1. V4InAlC2 (P-6m2), neutral C-site vacancy, 32-atom cell, μ_i = μ_i(pure element): DFT-r2SCAN defect formation energy 2.8 eV